DFT results

formula & space group & functional & result \\
\hline
Zn$_{4}$Ag$_{3}$RbF$_{12}$ & Im-3 & r2SCAN shifted to the HSE06 gap & refractive index n (λ → ∞) 1.61; optical dielectric constant 2.58; refractive index at 589 nm 1.62; ν$_{d}$ 61; E$_{onset}$ (direct absorption, α = 1/μm) 4.88 eV; calculated absorption onset relative to the band gap 1.03 eV \\
NpKCs$_{2}$O$_{4}$ & P2/m & r2SCAN shifted to the HSE06 gap & refractive index n (λ → ∞) 1.88; optical dielectric constant 3.53; refractive index at 589 nm 1.94; birefringence Δn at long wavelengths 0.136; birefringence at 589 nm 0.213; ν$_{d}$ 13 \\
bismuth selenide bromide (BiSeBr) & P6$_{3}$mc & r2SCAN shifted to the HSE06 gap + spin-orbit coupling & refractive index n (λ → ∞) 3.13; optical dielectric constant 9.78; refractive index at 589 nm 3.60; birefringence Δn at long wavelengths 0.375; birefringence at 589 nm 0.513; E$_{onset}$ (direct absorption, α = 1/μm) 1.04 eV \\
C14H11ClF3N & P-1 & r2SCAN+rVV10 shifted to the HSE06 gap & refractive index n (λ → ∞) 1.86; optical dielectric constant 3.45; refractive index at 589 nm 1.98; birefringence Δn at long wavelengths 0.638; birefringence at 589 nm 0.847; E$_{onset}$ (direct absorption, α = 1/μm) 3.04 eV \\
K3CuO3 & P-1 & r2SCAN shifted to the HSE06 gap & refractive index n (λ → ∞) 1.92; optical dielectric constant 3.70; refractive index at 589 nm 2.09; birefringence Δn at long wavelengths 0.494; birefringence at 589 nm 0.787; E$_{onset}$ (direct absorption, α = 1/μm) 2.73 eV \\
C$_{6}$H$_{8}$N$_{6}$O$_{4}$ & P-1 & r2SCAN+rVV10 shifted to the HSE06 gap & refractive index n (λ → ∞) 1.78; optical dielectric constant 3.16; refractive index at 589 nm 1.82; birefringence Δn at long wavelengths 0.476; birefringence at 589 nm 0.533; ν$_{d}$ 22 \\
UCa$_{2}$N$_{3}$ & Immm & r2SCAN shifted to the HSE06 gap & refractive index n (λ → ∞) 2.48; optical dielectric constant 6.16; refractive index at 589 nm 2.63; birefringence Δn at long wavelengths 0.196; birefringence at 589 nm 0.209; E$_{onset}$ (direct absorption, α = 1/μm) 2.56 eV \\
C16H10AgClN2O4 & Pc & r2SCAN+rVV10 shifted to the HSE06 gap & refractive index n (λ → ∞) 1.94; optical dielectric constant 3.78; refractive index at 589 nm 2.05; birefringence Δn at long wavelengths 0.289; birefringence at 589 nm 0.367; ν$_{d}$ 9.4 \\
Cu$_{2}$Ca$_{4}$BaN$_{4}$ & P4/ncc & r2SCAN shifted to the HSE06 gap & refractive index n (λ → ∞) 2.48; optical dielectric constant 6.17; refractive index at 589 nm 2.86; birefringence Δn at long wavelengths 0.191; birefringence at 589 nm 0.544; E$_{onset}$ (direct absorption, α = 1/μm) 1.52 eV \\
Ca$_{2}$MgMn$_{2}$O$_{8}$·2H$_{2}$O & P-1 & r2SCAN+U shifted to the HSE06 gap & refractive index n (λ → ∞) 1.93; optical dielectric constant 3.71; refractive index at 589 nm 1.98; birefringence Δn at long wavelengths 0.122; birefringence at 589 nm 0.140; ν$_{d}$ 21 \\
SbAsP$_{2}$ & Cm & r2SCAN+rVV10 shifted to the HSE06 gap & refractive index n (λ → ∞) 4.41; optical dielectric constant 19.5; refractive index at 589 nm 4.79; birefringence Δn at long wavelengths 0.160; birefringence at 589 nm 0.868; E$_{onset}$ (direct absorption, α = 1/μm) 0.49 eV \\
ScCoCl$_{6}$ & C2 & r2SCAN+U+rVV10 shifted to the HSE06 gap & refractive index n (λ → ∞) 2.01; optical dielectric constant 4.02; refractive index at 589 nm 2.09; birefringence Δn at long wavelengths 0.073; birefringence at 589 nm 0.089; ν$_{d}$ 14 \\
MgNi2(SeO3)2Cl2 & C2/m & r2SCAN+U shifted to the HSE06 gap & refractive index n (λ → ∞) 1.90; optical dielectric constant 3.62; refractive index at 589 nm 1.94; birefringence Δn at long wavelengths 0.097; birefringence at 589 nm 0.104; ν$_{d}$ 33 \\
GeWO4 & C2/c & r2SCAN+U shifted to the HSE06 gap & refractive index n (λ → ∞) 2.52; optical dielectric constant 6.37; refractive index at 589 nm 2.73; birefringence Δn at long wavelengths 0.460; birefringence at 589 nm 0.624; E$_{onset}$ (direct absorption, α = 1/μm) 2.66 eV \\
TiPO$_{4}$F & C2/c & r2SCAN shifted to the HSE06 gap & refractive index n (λ → ∞) 1.88; optical dielectric constant 3.52; refractive index at 589 nm 1.93; birefringence Δn at long wavelengths 0.183; birefringence at 589 nm 0.215; ν$_{d}$ 21 \\
Ag$_{2}$AcO$_{4}$ & C2/c & r2SCAN shifted to the HSE06 gap & refractive index n (λ → ∞) 2.66; optical dielectric constant 7.06; refractive index at 589 nm 2.35; birefringence Δn at long wavelengths 0.457; birefringence at 589 nm 0.537; E$_{onset}$ (direct absorption, α = 1/μm) 1.68 eV \\
KFeZrSe3 & P21/m & r2SCAN+rVV10 shifted to the HSE06 gap & refractive index n (λ → ∞) 2.87; optical dielectric constant 8.23; refractive index at 589 nm 3.06; birefringence Δn at long wavelengths 0.620; birefringence at 589 nm 0.875; E$_{onset}$ (direct absorption, α = 1/μm) 0.90 eV \\
ZrNpLi$_{2}$O$_{6}$ & R3 & r2SCAN shifted to the HSE06 gap & refractive index n (λ → ∞) 2.11; optical dielectric constant 4.45; refractive index at 589 nm 2.17; birefringence Δn at long wavelengths 0.023; birefringence at 589 nm 0.026; ν$_{d}$ 25 \\
Al$_{3}$InN$_{4}$ & Cm & r2SCAN shifted to the HSE06 gap & refractive index n (λ → ∞) 2.12; optical dielectric constant 4.51; refractive index at 589 nm 2.18; birefringence Δn at long wavelengths 0.068; birefringence at 589 nm 0.078; ν$_{d}$ 27 \\
Zn$_{7}$P$_{10}$ & Fdd2 & r2SCAN shifted to the HSE06 gap & refractive index n (λ → ∞) 3.36; optical dielectric constant 11.3; refractive index at 589 nm 3.88; birefringence Δn at long wavelengths 0.126; birefringence at 589 nm 0.189; E$_{onset}$ (direct absorption, α = 1/μm) 2.43 eV \\
AmRa$_{2}$K$_{3}$O$_{6}$ & C2/m & r2SCAN shifted to the HSE06 gap & refractive index n (λ → ∞) 1.88; optical dielectric constant 3.54; refractive index at 589 nm 1.94; birefringence Δn at long wavelengths 0.067; birefringence at 589 nm 0.086; E$_{onset}$ (direct absorption, α = 1/μm) 2.64 eV \\
InTl$_{3}$O$_{3}$ & P2$_{1}$/m & r2SCAN+rVV10 shifted to the HSE06 gap & refractive index n (λ → ∞) 2.77; optical dielectric constant 7.70; refractive index at 589 nm 3.34; birefringence Δn at long wavelengths 0.213; birefringence at 589 nm 0.563; E$_{onset}$ (direct absorption, α = 1/μm) 2.01 eV \\
K$_{2}$OsO$_{6}$H$_{4}$ & I4/mmm & r2SCAN shifted to the HSE06 gap & refractive index n (λ → ∞) 2.02; optical dielectric constant 4.08; refractive index at 589 nm 2.25; birefringence Δn at long wavelengths 0.488; birefringence at 589 nm 0.331; E$_{onset}$ (direct absorption, α = 1/μm) 1.82 eV \\
MgCo5MnO12 & P1 & r2SCAN+U+rVV10 shifted to the HSE06 gap & refractive index n (λ → ∞) 2.59; optical dielectric constant 6.70; refractive index at 589 nm 2.87; birefringence Δn at long wavelengths 0.524; birefringence at 589 nm 0.698; E$_{onset}$ (direct absorption, α = 1/μm) 2.55 eV \\